ordered Hg0.75Cd0.25S (space group Pmn21), Hg-on-Cd antisite defect by DD-RSH-CAM (remark: further charges may be stable) => E(0/2+) - E_VBM 0.13 eV, E_CBM - E(0/2+) 0.99 eV
Hf2Nb2C3 (space group C2/m), (100) surface, ending in half a plane of C over Hf by r2SCAN => γ_surf 3.08 J/m²
AcScF6 (space group R-3), vacant F site by DD-RSH-CAM => E(0/+) - E_VBM 10.59 eV, E_CBM - E(0/+) 2.83 eV, E(-/0) - E_VBM 11.63 eV, E_CBM - E(-/0) 1.78 eV
LaCOB (space group Cm), La-on-Ca antisite defect, 4b (0.13 0.32 0.34), allowed μi giving the lowest defect E_form by r²SCAN with HSE06 band edges (remark: further charges may be stable) => ΔEf(q = +1) with the Fermi energy at the VBM -3.69 eV
ordered Cd0.25Zn0.75Te (space group P-43m), H at an interstitial site, at the defect's most favorable μ limit by r²SCAN+rVV10 with HSE06 band edges => ΔEf(q = +1) with the Fermi energy at the VBM 1.22 eV, ΔEf(q = -1) with the Fermi energy at the VBM 3.25 eV
BaPdTeO6 (space group P312), native Te interstitial by r²SCAN with HSE06 band edges (remark: further charges may be stable) => E(0/+) - E_VBM 2.14 eV, E_CBM - E(0/+) 1.18 eV
BaNiO2 (space group Cmcm), O-site C by r²SCAN with HSE06 band edges (remark: further charges may be stable) => emission FWHM at 300 K for hole capture in charge state -1 0.44 eV
Gd2TiSnO7 (space group Fd-3m), random solid solution by r2SCAN => mean abs. μ_spin in Gd spheres 6.84 μB
Ca2PtRhO6 (space group C2/m), (001) surface plane, terminated by O over Rh, from the bulk band edges by HSE06 => ionization potential (IP) 6.84 eV
MnFeAl2 (space group I4/mmm), (101) surface plane, terminated by a half layer of Mn over Al by r2SCAN => on-site magnetic moment μ of the outermost Mn atoms 3.94 μB, on-site magnetic moment μ of the outermost Fe atoms 2.52 μB
rock-salt manganese mononitride (space group Fm-3m), Mo at infinite dilution by r2SCAN (remark: it replaces Mn) => ΔH_sol at saturation 1.29 eV, volume difference relative to the pure host 2.7 Å³ per solute atom, impurity moment μ_imp 0.7 μB
thallium antimony ditelluride (space group R-3m), (10-11) surface plane, terminated by a half layer of Sb over Te by r²SCAN+rVV10 => direction-averaged surface stress (tensile positive) 0.1 N/m
Ba4S3 (space group R-3m) by r²SCAN+rVV10 => atomic volume 37.8 Å³/atom
Mn5Co (space group Cmmm), (010) surface plane, terminated by 2 Mn over MnCo by r2SCAN => work function Φ 3.79 eV
InSiTe3 (space group P-31m), Te-site O by r²SCAN+rVV10 with HSE06 band edges => E(0/2+) - E_VBM 0.12 eV, E_CBM - E(0/2+) 0.84 eV
Mn2GaCr3Se8 (space group R-3m), (11-20) surface, ending in half a plane of Se over half a plane of Cr, half a plane of Se and Mn2GaCrSe4 by r2SCAN => γ_surf 0.75 J/m²